Computed values

When W$_5$Si$_3$ (space group No. 140) (W5Si3-type structure, in tension along [001], other stresses relaxed) is calculated with DFT-r2SCAN, the Young's modulus E in the linear elastic regime is 379 GPa. When Ar trapped at a vacancy of Ti in TiAl (space group P4/mmm) (Ar next to 4 Ti and 8 Al, including the vacancy's formation, Ar taken from Ar gas, removed Ti referred to the pure element) is calculated with PBEsol on rescaled r2SCAN geometries (remark: not checked against measurements; run without spin, though r2SCAN would give the crystal moments), the heat of solution without zero-point correction is 5.81 eV and the dissolution energy with r2SCAN zero-point correction is 5.83 eV. When CCCH(O)O(ads) → CCCHO(ads) + O(ads) on the Ir(100) surface is calculated with harmonic transition-state theory on r2SCAN+rVV10//rev-vdW-DF2 (remark: the same calculation in rev-vdW-DF2 missed its lab check on barriers), the log10 of the forward rate constant in s⁻¹ at 200 °C is 10.6, the log10 of the forward rate constant in s⁻¹ at 300 °C is 11.2, the log10 of the forward rate constant in s⁻¹ at 400 °C is 11.5 and the log10(k$_{rev}$/s⁻¹) at 300 °C, per site at unit coverages is 3.4. We ran PBE0-D3(BJ) on r2SCAN+rVV10 geometries on the reaction Ga-O + H2 → Ga-H + H-O of one molecule with one Ga-O bond in non-crystalline Ga$_2$O$_3$ (at one 1.84 Å bond picked as typical, with the attacked Ga bonded to 5 O, and the leaving O to 3 Ga at angles of 99° and 129° to the bond) (remark: barely checked against measurements; a learned potential made the glass; other bonds change too; probably about 0.2 eV too low, to judge by coupled cluster on molecules; the search is unsure in glasses with a metal; reducing the cations instead may be far more favourable; the attacked bond doesn't fully break) and found that its E(TS) − E(free molecule) − E(empty glass) is 2.13 eV and its E$_{act}$ with respect to the molecule's most favorable state next to the bond is 2.12 eV. We ran RPBE on rescaled rev-vdW-DF2 geometries on substitutional Sc at the Ni site 5.0 Å below the Ni/Si-terminated NiSi(010) surface (axes b < a < c) (remark: the same calculation in rev-vdW-DF2 missed its lab check on pure metals) and found that its ΔE for host + Sc(s) → host with Sc replacing one Ni + Ni(s, ferromagnetic) is 1.93 eV. We ran DD-PBE0 on HSE06 geometries on H at an interstitial site adjacent to vanadium on the Si site in 4H-SiC (space group No. 186) (4H polytype, charge 0, spin 1, on the quasi-cubic site of Si, about Cs symmetry, nucleus: Si with 4 C at 1.84 to 1.93 Å, 2.73 Å from the atom with the most spin, mean of 2 alike) (remark: the isotropic part lacks core polarization) and found that its A$_{iso}$(²⁹Si) is -19.5 MHz and its axial spin-dipolar term b of the ²⁹Si A-tensor (A∥ = a$_{iso}$ + 2b) is -0.89 MHz. When the band of the O-H stretch of hydrogen-bonded OH bonded to Hf and Si (one mode per cell) at the reacting site before the step O-HfI3* + H2O → O-HfI2(OH)* + HI (earlier: HfI4 binds at O-H and loses I as HI) on hydroxylated α-cristobalite SiO$_2$(101) (single silanols, 4.9 OH/nm²) (1.6 nm² cell) is calculated with r2SCAN+rVV10 (remark: such values missed their lab check in r2SCAN+rVV10), the harmonic frequency is 3491 1/cm and the harmonic wavenumber ν̃ of the deuterated analogue (D instead of H) is 2543 1/cm. When an ordered monolayer of the thiol C12H23F3S (R-SH → RS* + H*, R = 12,12,12-trifluorododecyl, H* on a surface anion) on bare (10-10) surface of GaN (2.43 molecules per nm², 2 per cell) is calculated with optB88-vdW on rev-vdW-DF2 geometries (remark: not checked against measurements), the energy change per molecule on reaction of the gas with the uncoated surface (negative if energy is released) is -4.09 eV.